Calculated properties

With r2SCAN, we obtain for Rh3Te8 [R-3, No. 148] a shear modulus G of 47 GPa and a Young's modulus of 113 GPa.
Calculations on CdCu15LaSr39O64 [P1, No. 1] with r2SCAN+U yield a net spin moment of 0.00 μB per atom.
With r2SCAN, we obtain for Ir2Ru6Pr3CsSi6As2 [P-4m2, No. 115] (remark: 4f moments left out) a net spin moment of 0.00 μB per atom.
Calculations on SnCd4Zr5B8 [P3m1, No. 156] with r2SCAN yield a calculated E_gap of 0.00 eV.
With HSE06, we obtain for Cs3SiB11H2 [C2/m, No. 12] a calculated E_gap of 0.82 eV.
Calculations on the (10-13) surface of NbScN2 [P63/mmc, No. 194] with r2SCAN yield a work function of 2.93 eV.
Calculations on orthorhombic YF3 [Pnma] with G0W0 from r2SCAN yield a calculated G₀W₀ gap of 12.33 eV.
Calculations on the (120) surface of Ga2MgGeN4 [Pmn21, No. 31] with r2SCAN yield a surface energy σ of 1.87 J/m².
Calculations on Mo2Cs2O7 [P-1, No. 2] with HSE06 yield a calculated E_gap of 5.58 eV.
Calculations on KSc8Zr12C16S2Cl6 [C2/m] with r2SCAN yield an incompressibility of 64 GPa.
With HSE06, we obtain for AlSbO4 [P-421m] a calculated minimum vertical gap between the valence and conduction bands of 3.62 eV and a calculated band gap in the presence of spin-orbit coupling of 3.63 eV.
With r2SCAN, we obtain for Pt3Sb [Pm-3m, No. 221] a calculated E_gap of 0.00 eV.
With r2SCAN+rVV10, we obtain for wurtzite GeC [P63mc] a heat of formation of 0.34 eV atom⁻¹.
Calculations on the (001) surface of Zr2ScC2N [Immm, No. 71] with r2SCAN yield a surface energy σ of 1.56 J/m².
Calculations on Hf2ScCaN4 [Imma, No. 74] with r2SCAN yield a heat of formation of -1.94 eV atom⁻¹.
With r2SCAN, we obtain for LiSi2BO6 [I-42d, No. 122] a heat of formation of -2.77 eV atom⁻¹.